Calculated properties

Na4O4Si (P-1)
functional: DFT-r2SCAN
G-modulus: 35.1 GPa
elastic modulus (E): 89.1 GPa
Poisson's ratio ν: 0.27
crystallographic density Dx: 2.69 g/cc
bulk modulus of elasticity: 64.4 GPa
universal anisotropy: 0.47
expt.: density 2.5 g/cm³

AuSbSe (Pm)
functional: DFT-r2SCAN
DOS(EF) (with SOC): 0.31 per eV per atom